Computed values

HSE06 run on MgHg2Hf3Ti3Ag3 in Cmm2, +0.5% uniaxial strain along [010] finished: DOS within ~0.4 eV of EF = 0.353 states/eV per atom
LAK run on tetragonal InMn₂Rh₃ in P4/mmm, No. 123, uniaxial strain ∥ [001]: -1.6% finished: DOS within ~0.2 eV of EF = 0.623 states/eV per atom, DOS spin polarization near EF = 39.95 %, highest spin magnetic moment among all atomic sites = 3.998 μB, E_strained − E_unstrained = 2.341 meV atom⁻¹, σ (uniaxial, tension positive) = -2.784 GPa
PBEsol run on tetragonal Mg₂Ni₈ZnAu in P4̄m2, No. 115 finished: DOS within ~0.4 eV of EF = 0.969 states/eV per atom
PBEsol run on monoclinic BaCdTiSe₄ in P2₁/m, No. 11, biaxially strained by +2% in the (100) plane finished: cell volume per atom = 28 Å³/atom
SevenNet-l3i5 (machine-learned potential) run on monoclinic AuAg₄CuSn₄ in Pm, No. 6 finished: cell volume per atom = 22 Å³/atom
r2SCAN+rVV10 run on rhombohedral Sb₄SSe₃Te₂ in R3m, No. 160, biaxially strained by -3% in the (0001) plane finished: electron effective mass m* = 0.26 mₑ
r2SCAN run on orthorhombic Ca₂LaPt₂PdSn₃ in Amm2, No. 38 finished: elastic-constant Debye temperature TD = 249.2 K
HSE06 run on orthorhombic Cd₄SeSPo₂ in Ama2, No. 40 finished: cell volume per atom = 32 Å³/atom
PET-OMat-S (machine-learned potential) run on rhombohedral Sn₃Si₄Ge₇ in R3m, No. 160, R3m atomic arrangement with 43% mixed pairs finished: E_f = 0.1 eV per atom
HSE06+D3 run on monoclinic In₂SeS in Cm, No. 8 (remark: doubtful: it relaxed to a cell whose proportions differ from the given one's by over 8%) finished: cell volume per atom = 27 Å³/atom
PBEsol+DMFT run on rhombohedral Ti₂Ta₅ in R3̄m, No. 166, uniaxial strain ∥ [112̄0]: -1% finished: largest long-lived d-shell local moment in the paramagnetic state = 0.267 μB, maximum instantaneous local moment of a d shell = 1.627 μB, quasiparticle mass enhancement 1/Z = 1.095
PBEsol run on monoclinic CoGe₂ in C2/m, No. 12 finished: cell volume per atom = 14 Å³/atom